crystal & space group & case & functional & C_Q(⁶⁷Zn) [MHz] & net spin within the atom's Voronoi cell [electrons] \\
\hline
wurtzite ZnO & P63mc & Li on Zn's site next to a vacancy of Zn, charge -2, spin 1/2, about C1 symmetry, nucleus: Zn with 4 O at 1.95 to 1.97 Å, 1.97 Å from the atom with the most spin & r²SCAN on HSE06 geometries & 11.5 & 0.010 \\